DFT results

LaBiS (No. 129) | r2SCAN | ħω_p,a 6.3 eV | Drude plasma energy ħω_p in the c direction 0.69 eV